Computed values

[r²SCAN+rVV10 on rescaled rev-vdW-DF2 geometries] atomic O on the Si-terminated C49-TiSi2(021) surface, axes a < c < b, 1.2 O atoms/nm², most stable site (remark: the same calculation in rev-vdW-DF2 missed its lab check on pure metals; the real surface would probably be partly covered by its own adatoms): ΔE_ads for H₂O(g) + * → O* + H₂(g) (negative if exothermic) = -1.33 eV